La3Pd4Ge2 (C2/m) by r2SCAN -> average volume of lanthanum atoms by Bader partitioning 22.2 Å³, average volume of palladium atoms by Bader partitioning 23.8 Å³, average volume of germanium atoms by Bader partitioning 22.3 Å³